Q: What does r2SCAN ΔSCF on r2SCAN+rVV10 geometries give for a surface Al atom (bonded to 3 O, and to Cl of the adsorbate; 0.6 Å above the adsorbate-free surface's top heavy atom) beside reacted HCl (split into Cl (on Al) and H (on O)) on bare (0001) surface of α-Al2O3 (0.73 nm⁻² coverage) (remark: its lab check passed, but had no case like this; other products may be lower)?
A: The core-level Al 2p3/2 binding-energy shift (relative to the substrate's own line) is 0.01 eV, the initial-state part of the Al 2p3/2 shift (relative to the substrate's own line) is -0.37 eV and the final-state (screening) part of the Al 2p3/2 shift (relative to the substrate's own line) is 0.38 eV.